Computed values

r2SCAN+D3(BJ) gives rhombohedral Sc3SbSe2Te4 [R3m] an electron effective mass of 0.81 electron masses.

EV93 predicts that orthorhombic PNbO4 [Cmcm] (remark: doubtful) has an electron effective mass of 0.75 electron masses.

rMS-RPBEl predicts that monoclinic InAlSe3 [Cc] has an electron effective mass of 0.24 electron masses.

GGA-PBEsol gives tetragonal ScBiV2O8 [I-4m2] an electron effective mass of 1.30 electron masses.